Calculated properties

| Formula | Space group | System | Theory | Remark | Highest zone-center phonon frequency [cm-1] |
|---|---|---|---|---|---|
| Ti2TaNb3 | P3m1 | - | MACE-MPA-0 (machine-learned potential) | without LO-TO splitting | 228 |
| triclinic titanium silver fluoride (TiAgF6) | P-1, No. 2 | - | DFT-PBEsol | without LO-TO splitting | 618 |
| monoclinic BaCF | C2/m, No. 12 | biaxial ε∥ = -1.2%, (001) plane | DFT-PBEsol | without LO-TO splitting | 1870 |
| MgRhCuSn | F-43m | - | HSE03 | without LO-TO splitting | 261 |
| hexagonal cobalt zinc gallium germanide (Co6ZnGaGe4) | P6/mmm, No. 191 | - | DFT-PBEsol | without LO-TO splitting | 384 |
| monoclinic cadmium vanadium telluride (CdV2Te4) | C2/m, No. 12 | keeping the MgV2Te4 lattice | MACE-MPA-0 (machine-learned potential) | without LO-TO splitting | 210 |
| tetragonal ordered Cd0.6Zn0.4Te | I-4m2, No. 119 | - | DFT-PBEsol | without LO-TO splitting | 183 |
| fluorite-type PtSn2 | Fm-3m, No. 225 | - | DFT-HSE06 | without LO-TO splitting | 146 |
| trigonal Ti-Nb-Ni-Zn compound TiNbNi2Zn2 | P-3m1, No. 164 | - | DFT-HSE06 | without LO-TO splitting | 311 |
| cubic iron silicide (FeSi2) | Fm-3m, No. 225 | +1% (111) biaxial strain, out-of-plane dimension fixed | MACE-MPA-0 (machine-learned potential) | without LO-TO splitting | 264 |
| In2Al2P3As | R3m | - | DFT-r2SCAN | without LO-TO splitting | 443 |
| rhombohedral Y2TeH4 | R-3m, No. 166 | - | DFT (LDA) | without LO-TO splitting | 1181 |
| hexagonal rubidium cadmium chloride (RbCdCl3) | P63/mmc, No. 194 | +1.5% (10-10) biaxial strain, out-of-plane dimension fixed | DFT-PBEsol | without LO-TO splitting | 252 |
| trigonal LaYCN2O2 | P3m1, No. 156 | pressurized to 15 GPa | DFT-PBEsol | without LO-TO splitting | 2184 |
| Cu3Au-type TiIr3 | - | - | PET-OMat-S (machine-learned potential) | without LO-TO splitting | 203 |
| monoclinic potassium lutetium gallium oxide (K2LuGaO4) | P2/m, No. 10 | - | MACE-MPA-0+D3(BJ) (machine-learned potential) | without LO-TO splitting | 544 |